GaAl2N3 (Cm) by HSE06 -> lattice thermal conductivity in its best direction at 300 K by the Boltzmann equation in HSE06 155.13 W/(m K)
tin niobium oxide (SnNbO4) (#8), (10-1) slab by r²SCAN -> surface energy 0.61 J/m²
manganese zirconium oxide (MnZrO3) (#161) by HSE06, on the structure from r2SCAN+U, of the electrons alone, at long wavelengths -> refractive index 2.082, birefringence 0.046
Fe-Ni compound Fe7Ni3 (#123) by r²SCAN -> density 8.20 g/cm³, energy above competing phases 33 meV/atom, cohesive energy 4.70 eV/atom, states at Fermi level 0.65 per eV per atom
copper magnesium aluminum selenide (CuMg2AlSe4) (#82) by r²SCAN -> formation energy -1.10 eV per atom
titanium tantalum oxide (TiTa2O6) (#2), (01-1) slab by r²SCAN -> surface energy 1.39 J/m²
magnesium vanadium oxide (Mg4VO5) (#166) by r2SCAN+U -> shear modulus 129 GPa, Young's modulus 309 GPa
gadolinium ruthenium oxide (GdRuO4) (#15) by HSE06 -> theoretical least direct gap 2.27 eV
chromium aluminum carbide (Cr3AlC2) (#194) by r²SCAN (remark: the magnetic order is undecided) -> magnetic moment 0.39 μB per atom
Zr-Ir compound ZrIr (#63) by G0W0 from r2SCAN -> lifetime of electrons at 2 eV by G0W0 9.8 fs, inelastic mean free path of electrons at 2 eV by G0W0 2.9 nm, inelastic mean free path of electrons at 5 eV by G0W0 0.7 nm, lifetime of holes at 2 eV by G0W0 10.1 fs, inelastic mean free path of holes at 2 eV by G0W0 3.1 nm
CaLaCoNbO6 (#7) by r2SCAN+U -> largest atomic moment 2.62 μB, magnetisation 0.00 T, lead of parallel spins over the best other order -6 meV per magnetic atom
Cu2ZnSiTe2S2 (#5) by r2SCAN+rVV10 -> shear modulus 32 GPa, Young's modulus 84 GPa
CaB2C2 (#140) by r²SCAN -> formation energy -0.43 eV per atom
MgAl2O4 spinel by r²SCAN -> lattice thermal conductivity in its best direction at 300 K by the Boltzmann equation in r2SCAN 35.83 W/(m K), rise in the lattice thermal conductivity in r2SCAN at 300 K with one isotope of each element 1.25 %
Hf-Nb-In compound Hf2NbIn (#63) by r2SCAN+rVV10 -> bulk modulus 126 GPa
Dy-Ag-In compound DyAgIn2 (#139) by r²SCAN -> density 9.11 g/cm³, energy above competing phases 4 meV/atom, states at Fermi level 0.30 per eV per atom